With TM, we obtain for Ba2UNiO6 (Fm-3m) a formation enthalpy of -2.8 eV/atom.
Calculations on the (10-10) surface of Ag5Se (P-62m) (17.5 Å film) with DFT (PBEsol) yield a density of states within about 0.2 eV of the Fermi energy of 0.274 states/eV per atom.
With DFT (PBEsol), we obtain for Mg_Sc (site 2 of 3) in tetragonal LaSc3Zn4 (P4/mmm, tetragonal) (site fraction 1/12) a substitution energy of 0.2 eV.
With DFT (PBEsol), we obtain for the (110) surface of Sc5Co4Ga (P4/mmm) (8.8 Å film) a mean nearest-neighbour (NN) spacing of 2.576 Å, a film thickness (nucleus to nucleus) of 6.909 Å and a separation of the closest pair of atoms of 2.446 Å.
With DFT (r2SCAN), we obtain for a neutral Ti-on-Ta antisite (site 2 of 4) in Ta5Ti3C8 (C222) (32-atom cell) an average outward relaxation of the first-neighbor shell around the defect of -0.011 Å and a maximum host-atom displacement of 0.019 Å.
With DFT (r2SCAN), we obtain for B_Si in tetragonal Hg2SiTe4 (I-4, tetragonal) (site fraction 1/5) a unit cell dimension a of 6.098 Å, a lattice parameter c of 12.15 Å, a doped-site bond distance d_avg, averaged over the 4 nearest neighbours of 2.294 Å and a relative change in volume per atom of -2.325 %.
With DFT (LDA), we obtain for Ba2SrAg (Pnma) (remark: doubtful: it includes the strain energy of another functional's geometry) a formation enthalpy of -0.1 eV/atom.
Calculations on the (0001) surface of Mn3Ga4 (R-3m) (6.5 Å film) with DFT (PBEsol) yield a density of states within about 0.2 eV of the Fermi energy of 0.706 states/eV per atom, a spin polarization near E_F of -59.65 % and a largest on-site spin moment of 2.775 Bohr magnetons.
Calculations on Nb3TiC2Sn2 (P3m1) with DFT (PBEsol) yield a density of states within about 0.4 eV of the Fermi energy of 0.529 states/eV per atom.
With SevenNet-0 (machine-learned potential), we obtain for the cubic HfRhNiSn(110) surface (F-43m, cubic) (slab thickness = 6.7 Å) a surface energy γ of 0.9 J/m².
With hybrid DFT (HSE06), we obtain for the (11-20) surface of InGa2N2As (P3m1) (5.3 Å film) a theoretical lowest direct bandgap of 1.607 eV.
Calculations on the cubic ScHfIrCu(110) surface (F-43m, cubic) (slab thickness = 6.8 Å) with hybrid DFT (HSE06) yield a WF of 3.9 eV.